Computed values

Sc3In2GaN6 (C2/m) | GGA-PBE (remark: doubtful: the cell and its end members may not have kept one structure) | energy of mixing from ScInN2 and ScGaN2 in the P4/mmm structure: 3.268 meV/atom